Computed values

According to PET-MAD (on structures that it relaxed, not DFT), a (010)-oriented surface of LaCoGe (lanthanum cobalt germanide) [Pnma] has an energy barrier for dissociating gaseous NH3 on the surface from a machine learning force field (MLFF), with structures optimised by the same model of 0.00 eV and a MLIP activation barrier E_a for dissociation of adsorbed NH3 at MLIP-optimized geometries of 0.70 eV.
At the PET-MAD (on structures that it relaxed, not DFT) level, a (101)-oriented surface of YCoC (yttrium cobalt carbide) [P42/mmc] shows an energy barrier for dissociating gaseous NH3 on the surface from a machine learning force field (MLFF), with structures optimised by the same model of 0.00 eV and a MLIP activation barrier E_a for dissociation of adsorbed NH3 at MLIP-optimized geometries of 0.66 eV.
At the PET-MAD (on structures that it relaxed, not DFT) level, the (10-11) surface of Mg2Cu3Zn [R-3m] shows an energy barrier for dissociating gaseous NH3 on the surface from a machine learning force field (MLFF), with structures optimised by the same model of 0.26 eV and a MLIP activation barrier E_a for dissociation of adsorbed NH3 at MLIP-optimized geometries of 1.13 eV.
According to PET-MAD (on structures that it relaxed, not DFT), a (001)-oriented surface of Ba3Al2Ge2 (barium aluminum germanide) [Immm] has an energy barrier for dissociating gaseous NH3 on the surface from a machine learning force field (MLFF), with structures optimised by the same model of 0.32 eV and a MLIP activation barrier E_a for dissociation of adsorbed NH3 at MLIP-optimized geometries of 0.85 eV.
According to PET-MAD (on structures that it relaxed, not DFT), a (100)-oriented surface of Ba2ZnSb2 (barium zinc antimonide) [Ibam] has an energy barrier for dissociating gaseous NH3 on the surface from a machine learning force field (MLFF), with structures optimised by the same model of 0.87 eV and a MLIP activation barrier E_a for dissociation of adsorbed NH3 at MLIP-optimized geometries of 1.48 eV.
At the PET-MAD (on structures that it relaxed, not DFT) level, a (001)-oriented surface of La2CoGe (lanthanum cobalt germanide) [Pmmn] shows an energy barrier for dissociating gaseous NH3 on the surface from a machine learning force field (MLFF), with structures optimised by the same model of 0.13 eV and a MLIP activation barrier E_a for dissociation of adsorbed NH3 at MLIP-optimized geometries of 0.78 eV.